{"compound": "a-HfO2 (6.7 OH/nm²)", "system": "reaction O-H* + MoCl5 → O-MoCl4* + HCl at a full inhibitor layer of aniline (bound by aniline + OH* → C6H6N* + H2O; 4.2 per nm²), less one molecule per cell,, lateral cell area 1.19 nm², under 10 Pa of gas", "method": "transition-state theory on optB88-vdW//r²SCAN+rVV10", "remark": "not checked against measurements; its electronic state is in doubt; one patch of a glass that a learned potential made; other bonds change too; with estimated vibrations", "log10 of the site-normalised net rate (s⁻¹) at 250 °C, parallel reactions not considered": 4.1, "log10 of the site-normalised net rate (s⁻¹) at 400 °C, parallel reactions not considered": 3.7, "log10 of the site-normalised net rate (s⁻¹) at 550 °C, parallel reactions not considered": 2.8}
{"compound": "the reaction HCl* + O* → OH* + Cl* on Mo(110)", "method": "r²SCAN+rVV10//rev-vdW-DF2", "remark": "the same calculation in rev-vdW-DF2 missed its lab check; no saddle, as the path falls straight to the products; the top lies below the separated reactants or products", "activation energy along the proposed path, from separately adsorbed reactants [eV]": -0.06}
{"compound": "CH2CH_ads → CH2C_ads + H_ads on silicon-terminated TiSi2(111) with the C54 structure", "method": "rev-vdW-DF2", "remark": "not checked against measurements", "reaction energy relative to isolated adsorbed species, without coadsorbate interactions [eV]": 0.31}
{"compound": "amorphous SiO2 with 4.1 OH per nm²", "system": "reaction O-H* + SiH4 → O-SiH3* + H2 (first ligand exchange), 1.45 nm² cell", "method": "HSE06-D3(BJ)//r²SCAN+rVV10", "remark": "not checked against measurements; one patch of a glass that a learned potential made", "precursor-state adsorption energy before reaction (negative = bound) [eV]": -0.41, "E(separated products) − E(separated reactants) [eV]": -0.78, "best-site reaction energy including product desorption, from separated reactants to separated products (best of the sites found) [eV]": -0.96, "reaction energy ΔE, separated reactants → adsorbed products (before desorption) [eV]": -0.84, "desorption energy E_des (gaseous product) [eV]": 0.05}
{"compound": "interstitial F in non-crystalline In-Ga oxide of metal ratio In:Ga = 1:5", "system": "fluoride site at q = -1, F–Ga bond lengths 1.86 and 2.16 Å, Fermi level at the CBM, referenced to ½F2", "method": "DFT-HSE06", "remark": "a learned potential made the glass; not checked against measurements; one site in one model", "formation energy in charge state -1 [eV]": -3.16}
{"compound": "a-Al2O3 (7.2 OH/nm²)", "system": "reaction O-H* + MoCl5 → O-MoCl4* + HCl at a full inhibitor layer of pyrrole (bound by pyrrole + OH* → C4H4N* + H2O; 2.7 per nm²), less one molecule per cell,, lateral cell area 1.11 nm², under 10 Pa of gas", "method": "transition-state theory on HSE06-D3(BJ)//r²SCAN+rVV10", "remark": "not checked against measurements; an unconfirmed saddle; its electronic state is in doubt; one patch of a glass that a learned potential made; the separated products may be too high; the slab has a lower form; with estimated vibrations", "log10 of the site-normalised net rate (s⁻¹) at 250 °C, parallel reactions not considered": 4.1, "log10 of the site-normalised net rate (s⁻¹) at 400 °C, parallel reactions not considered": 4.1, "log10 of the site-normalised net rate (s⁻¹) at 550 °C, parallel reactions not considered": 4.0}
{"compound": "the aqueous cleavage of the Ge-O bond of GeCl2(OH)-OGeH3 (a cluster model of GeO2) by HF with H3O⁺", "system": "3 further explicit waters, etchant at 1 mol/L, its parts already together, associative path", "method": "r²SCAN-D4/SMD//B3LYP-D4", "remark": "this method missed its lab check; in ωB97M-V/SMD it lies below a neighboring minimum, so is no barrier from that side", "Gibbs free energy of the second transition state (H transfer) relative to the separated reactants at 25 °C [kJ/mol]": 20.8}
{"compound": "amorphous In-Zn-O with In:Zn = 1:5", "system": "O atom (neighbours Zn at 1.97 Å (which has 4 O), Zn at 2.02 Å (4 O), Zn at 2.04 Å (4 O), Zn at 2.12 Å (3 O); 2.35 Å from the defect) with the most spin in its sphere at an O vacancy holding two H (charge +1; as two H on metals; the missing O was bonded to 4 Zn; nearest metals Zn at 1.8 Å, Zn at 1.9 Å, Zn at 2.3 Å, Zn at 2.4 Å and Zn at 3.1 Å)", "method": "DFT-r2SCAN", "remark": "a learned potential made the glass; the structure isn't a minimum in HSE06; this form is never the stable one in HSE06", "Ns↑ − Ns↓ in the atom's PAW sphere [electrons]": 0.005, "p component of the local spin magnetization in the PAW sphere [electrons]": 0.146}
{"compound": "[Ni(H3SiO4)2(H2O)4]⁰(aq)", "system": "octahedral, triplet, ligand bound by 1 O and 1 OH, protonated at O ×5 and coordinated O; ligand, in any protonation state: silicate", "method": "B3LYP-D4/C-PCM with no outer waters", "highest harmonic vibrational frequency [cm⁻¹]": 3824}
{"compound": "gaseous Hf(OH)2", "system": "name: dihydroxohafnium", "method": "ωB97X-D3(BJ)", "vibrational zero-point energy [eV]": 0.693, "harmonic wavenumber of the lowest-frequency vibration [cm⁻¹]": 75, "highest harmonic vibrational frequency [cm⁻¹]": 4011}
{"compound": "ferroelectric LiTaO3", "space_group": "R3c, rhombohedral", "system": "Ta-site Ru", "method": "DFT-HSE06", "remark": "a further charge may be stable", "upper limit of the stable charge-state range [e]": 3, "minimum stable charge state [e]": -3}
{"compound": "electron-induced dipolar dissociation of gaseous SnClBr into Br⁻ and SnCl⁺", "method": "B2GP-PLYP-D3(BJ)//ωB97X-D3(BJ)", "remark": "not checked against measurements", "thermochemical threshold at 0 K [eV]": 7.28}